formula, space group, system, functional, remark, result
alpha-quartz silica, -, "iron in an interstitial position, overall spin moment 3 μB when the defect charge is +1, 4 μB when it is 0, metastable arrangement when it is 0", DD-r²SCAN, -, ΔQ in the one-dimensional configuration coordinate diagram (+1/0) 5.04 amu^½ Å; largest atomic displacement between the +1 and 0 charge states 0.53 angstrom
diamond cubic Si, Fd-3m, "interstitial Nb, net spin 2 μB at charge +1 and 1 μB at charge 0", HSE06, -, ΔQ in the one-dimensional configuration coordinate diagram (+1/0) 1.07 amu^½ Å; largest atomic displacement between the +1 and 0 charge states 0.07 angstrom
β-gallium oxide, -, "gallium vacancy, 4-coordinate Ga site, mean Ga–O bond length 1.84 Å, spin-only moments 1 μB (charge -2) and 0 μB (charge -3), charge -3 in a higher-lying local minimum", HISS, one charge is never the lowest (negative U); an unsure charge correction, ΔQ in the one-dimensional configuration coordinate diagram (-2/-3) 2.54 amu^½ Å; largest atomic displacement between the -2 and -3 charge states 0.19 angstrom
O vacancy in the vicinity of the a-Al2O3/a-ZrO2 interface, -, "site in the amorphous Al2O3 film, 1.1 Å off interface 2, bonds to 2 aluminum and 1 zirconium", HSE06, one site in one model; a lower structure may be missing; this method missed its lab check; includes rebonding, ΔQ = (Σ m_i ΔR_i²)^½ between charge states +2 and 0 8.9 amu^½ Å
4H-silicon carbide, -, "gallium incorporated on the silicon sublattice, at the h site of Si, total magnetic moment 1 μ_B for q = 0 and 0 μ_B for q = -1", DD-r²SCAN, -, ΔQ in the one-dimensional configuration coordinate diagram (0/-1) 0.81 amu^½ Å; largest atomic displacement between the 0 and -1 charge states 0.07 angstrom
monoclinic zirconia, P2_1/c, "ruthenium incorporated on the zirconium sublattice, overall spin moment 1 μB when the defect charge is -3, 0 μB when it is -4, metastable arrangement when it is -3", DD-r²SCAN, one charge is never the lowest (negative U), ΔQ in the one-dimensional configuration coordinate diagram (-3/-4) 7.85 amu^½ Å; largest atomic displacement between the -3 and -4 charge states 0.96 angstrom
O vacancy in the vicinity of the a-InGaZnO4/a-HfO2 interface, -, "site in the amorphous InGaZnO4 film, 0.9 Å off interface 2, bonds to 2 gallium and 1 hafnium", HSE06, one site in one model; one charge is only metastable; the glass itself may hold the carrier; a nearby site is lower; a lower state of another sort isn't counted; a lower structure may be missing; this method missed its lab check; includes rebonding, ΔQ = (Σ m_i ΔR_i²)^½ between charge states +2 and 0 15.9 amu^½ Å
monoclinic hafnium oxide, P2_1/c, "carbon in an interstitial position, overall spin moment 1 μB when the defect charge is -3, 0 μB when it is -4, metastable arrangement when it is -4", HISS, one charge is never the lowest (negative U); the same atoms are lower as another defect, ΔQ in the one-dimensional configuration coordinate diagram (-3/-4) 7.89 amu^½ Å; largest atomic displacement between the -3 and -4 charge states 0.47 angstrom